DFT results

formula; case; functional; remark; result
[Zr(OH)4(H2O)2](aq) + H4SiO4(aq) = [Zr(H3SiO4)(OH)3(H2O)2](aq) + H2O; ligand, in any protonation state: silicate; LC-ωPBE-D3(BJ)/SMD//B3LYP-D4 with no outer waters; not checked against measurements, and ωB97M-V/SMD's mean absolute error on binding constants is 8.1 log units; logarithm of the equilibrium constant (log_10 K) at 25 °C 4.9
the aqueous equilibrium [Ti(OH)4(H2O)2] + C5H8O2 ⇌ [Ti(C5H7O2)(OH)3(H2O)] + 2 H2O; ligand, in any protonation state: acetylacetonate; r²SCAN-D4/SMD//B3LYP-D4 with 12 explicit outer waters; not checked against measurements, and ωB97M-V/SMD's mean absolute error on binding constants is 1.8 log units; logarithm of the equilibrium constant (log_10 K) at 25 °C 10.4
the aqueous equilibrium [Sn(OH)4(H2O)2] + C2H8O7P2 ⇌ [Sn(C2H6O7P2)(OH)2(H2O)2] + 2 H2O; ligand, in any protonation state: 1-hydroxyethane-1,1-diphosphonate; PBE0-D3(BJ)/SMD//B3LYP-D4 with 12 explicit outer waters; not checked against measurements, and ωB97M-V/SMD's mean absolute error on binding constants is 1.8 log units; logarithm of the equilibrium constant (log_10 K) at 25 °C 6.1
aqueous equilibrium [TiO(OH)4]²⁻ + Cl⁻ + H⁺ ⇌ [TiO2Cl(OH)]²⁻ + 2 H2O; -; ωB97M-V/SMD//B3LYP-D4 with 12 explicit outer waters; not checked against measurements, and ωB97M-V/SMD's mean absolute error on binding constants is 1.8 log units; "logarithm of the equilibrium constant (log_10 K) at 25 °C 0.2; standard Gibbs free energy change for the reaction at 25 °C -0.9 kJ/mol"
[Pt(OH)6]²⁻(aq) + Cl⁻(aq) + H⁺(aq) ⇌ [PtCl(OH)5]²⁻(aq) + H2O; -; ωB97M-V/SMD//B3LYP-D4 with no outer waters and a literature proton hydration energy; not checked against measurements, and ωB97M-V/SMD's mean absolute error on binding constants is 8.1 log units; "logarithm of the equilibrium constant (log_10 K) at 25 °C 14.3; standard Gibbs free energy change for the reaction at 25 °C -81.8 kJ/mol"
the aqueous equilibrium [MoO2(C2H4NO2)(OH)(H2O)] + C2H5NO2 ⇌ [MoO2(C2H4NO2)(C2H5NO2)(OH)] + H2O; ligand, in any protonation state: glycinate; LC-ωPBE-D3(BJ)/SMD//B3LYP-D4 with no outer waters; not checked against measurements, and ωB97M-V/SMD's mean absolute error on binding constants is 8.1 log units; logarithm of the equilibrium constant (log_10 K) at 25 °C 3.9
reaction of aqueous MoO2(C2O4)(H2O)2 with C2H2O4 to form MoO2(C2HO4)2(H2O)2; ligand, in any protonation state: oxalate; r²SCAN-D4/SMD//B3LYP-D4 with 12 explicit outer waters; "not checked against measurements, and ωB97M-V/SMD's mean absolute error on binding constants is 1.8 log units; a species often fell apart among outer waters"; logarithm of the equilibrium constant (log_10 K) at 25 °C -8.3
the aqueous equilibrium [ReO3Cl(H2O)2] + Cl⁻ + H⁺ ⇌ [ReO2Cl2(OH)(H2O)] + H2O; -; ωB97M-V/C-PCM//B3LYP-D4 with no outer waters and a literature proton hydration energy; not checked against measurements, and ωB97M-V/SMD's mean absolute error on binding constants is 8.1 log units; logarithm of the equilibrium constant (log_10 K) at 25 °C -9.5
[B(OH)3](aq) + C2H4O2(aq) = [B(C2H3O2)(OH)2](aq) + H2O; ligand, in any protonation state: acetate; ωB97M-V/SMD//B3LYP-D4 with no outer waters; not checked against measurements, and ωB97M-V/SMD's mean absolute error on binding constants is 8.1 log units; "logarithm of the equilibrium constant (log_10 K) at 25 °C -5.2; standard Gibbs free energy change for the reaction at 25 °C 29.6 kJ/mol"
[Ge(OH)6]2- + C2H4O2 = [Ge(C2H3O2)(OH)5]2- + H2O (aqueous); ligand, in any protonation state: acetate; r²SCAN-D4/SMD//B3LYP-D4 with 12 explicit outer waters; not checked against measurements, and ωB97M-V/SMD's mean absolute error on binding constants is 1.8 log units; logarithm of the equilibrium constant (log_10 K) at 25 °C 3.9
reaction of [TaO(OH)3(H2O)2] with C2H5NO2 in water to give [Ta(C2H4NO2)(OH)4] and 2 H2O; ligand, in any protonation state: acetohydroxamate; LC-ωPBE-D3(BJ)/SMD//B3LYP-D4 with no outer waters; not checked against measurements, and ωB97M-V/SMD's mean absolute error on binding constants is 8.1 log units; logarithm of the equilibrium constant (log_10 K) at 25 °C 10.4
[TiO(OH)4]²⁻(aq) + C6H6O2(aq) ⇌ [TiO(C6H4O2)(OH)2]²⁻(aq) + 2 H2O; ligand, in any protonation state: catecholate; ωB97M-V/C-PCM//B3LYP-D4 with no outer waters; not checked against measurements, and ωB97M-V/SMD's mean absolute error on binding constants is 8.1 log units; logarithm of the equilibrium constant (log_10 K) at 25 °C 14.6
formation of [Hf(H3SiO4)(OH)(H2O)5]²⁺ from [Hf(OH)2(H2O)6]²⁺ and H4SiO4 with release of 2 H2O in aqueous solution; ligand, in any protonation state: silicate; ωB97M-V/SMD//B3LYP-D4 with 12 explicit outer waters plus a DLPNO-CCSD(T) correction found without them; not checked against measurements, and ωB97M-V/SMD's mean absolute error on binding constants is 1.8 log units; logarithm of the equilibrium constant (log_10 K) at 25 °C 3.4
the aqueous equilibrium [VO(O2)(OH)(H2O)3] + H2O2 ⇌ [VO(HO2)(O2)(H2O)] + 3 H2O; ligand, in any protonation state: peroxide; PBE0-D3(BJ)/SMD//B3LYP-D4 with no outer waters; not checked against measurements, and ωB97M-V/SMD's mean absolute error on binding constants is 8.1 log units; logarithm of the equilibrium constant (log_10 K) at 25 °C 9.7
reaction of [Ti(OH)4(H2O)2] with C2H2O4 in water to give [Ti(C2O4)(OH)2(H2O)2] and 2 H2O; ligand, in any protonation state: oxalate; ωB97M-V/SMD//B3LYP-D4 with 12 explicit outer waters; not checked against measurements, and ωB97M-V/SMD's mean absolute error on binding constants is 1.8 log units; "logarithm of the equilibrium constant (log_10 K) at 25 °C 12.3; standard Gibbs free energy change for the reaction at 25 °C -70.4 kJ/mol"
reaction of [As(OH)3] with C2H2O4 in water to give [As(C2O4)(OH)] and 2 H2O; ligand, in any protonation state: oxalate; ωB97M-V/SMD//B3LYP-D4 with no outer waters; not checked against measurements, and ωB97M-V/SMD's mean absolute error on binding constants is 8.1 log units; "logarithm of the equilibrium constant (log_10 K) at 25 °C 0.2; standard Gibbs free energy change for the reaction at 25 °C -1.3 kJ/mol"
formation of [Zr(C3H3O4)(OH)(H2O)5]²⁺ from [Zr(OH)2(H2O)6]²⁺ and C3H4O4 with release of 2 H2O in aqueous solution; ligand, in any protonation state: malonate; r²SCAN-D4/SMD//B3LYP-D4 with 12 explicit outer waters; not checked against measurements, and ωB97M-V/SMD's mean absolute error on binding constants is 1.8 log units; logarithm of the equilibrium constant (log_10 K) at 25 °C 1.0
formation of [Zr(NH2O)(OH)(H2O)5]²⁺ from [Zr(OH)2(H2O)6]²⁺ and NH2OH with release of 2 H2O in aqueous solution; ligand, in any protonation state: hydroxylamine; r²SCAN-D4/SMD//B3LYP-D4 with 12 explicit outer waters; not checked against measurements, and ωB97M-V/SMD's mean absolute error on binding constants is 1.8 log units; logarithm of the equilibrium constant (log_10 K) at 25 °C 7.2
reaction of aqueous Ge(OH)4 with H2O2 to form Ge(HO2)(OH)3(H2O); ligand, in any protonation state: peroxide; LC-ωPBE-D3(BJ)/SMD//B3LYP-D4 with no outer waters; not checked against measurements, and ωB97M-V/SMD's mean absolute error on binding constants is 8.1 log units; logarithm of the equilibrium constant (log_10 K) at 25 °C -7.4
[MoO3F2(H2O)]2- + HF = [MoO2F3(OH)]2- + H2O (aqueous); -; DLPNO-CCSD(T)/CBS//B3LYP-D4 plus ωB97M-V/SMD solvation with no outer waters; not checked against measurements, and ωB97M-V/SMD's mean absolute error on binding constants is 8.1 log units; logarithm of the equilibrium constant (log_10 K) at 25 °C 6.5
[Sn(OH)6]2- + C2H4O2 = [Sn(C2H3O2)(OH)5]2- + H2O (aqueous); ligand, in any protonation state: acetate; DLPNO-CCSD(T)/CBS//B3LYP-D4 plus ωB97M-V/SMD solvation with no outer waters; not checked against measurements, and ωB97M-V/SMD's mean absolute error on binding constants is 8.1 log units; logarithm of the equilibrium constant (log_10 K) at 25 °C 5.7
[MoF(OH)3(H2O)2](aq) + HF(aq) = [MoF2(OH)2(H2O)2](aq) + H2O; -; ωB97M-V/SMD//B3LYP-D4 with 12 explicit outer waters; not checked against measurements, and ωB97M-V/SMD's mean absolute error on binding constants is 1.8 log units; "logarithm of the equilibrium constant (log_10 K) at 25 °C 4.9; standard Gibbs free energy change for the reaction at 25 °C -28.0 kJ/mol"
reaction of [Ti(OH)4(H2O)2] with C3H7NO3 in water to give [Ti(C3H6NO3)(OH)3(H2O)] and 2 H2O; ligand, in any protonation state: L-serinate; ωB97M-V/SMD//B3LYP-D4 with no outer waters; not checked against measurements, and ωB97M-V/SMD's mean absolute error on binding constants is 8.1 log units; "logarithm of the equilibrium constant (log_10 K) at 25 °C 8.5; standard Gibbs free energy change for the reaction at 25 °C -48.7 kJ/mol"
aqueous-phase addition reaction [MoO4]²⁻ + C4H6O6 → [MoO2(C4H3O6)(OH)(H2O)]²⁻; ligand, in any protonation state: L-tartrate; LC-ωPBE-D3(BJ)/SMD//B3LYP-D4 with no outer waters; not checked against measurements, and ωB97M-V/SMD's mean absolute error on binding constants is 8.1 log units; logarithm of the equilibrium constant (log_10 K) at 25 °C 10.3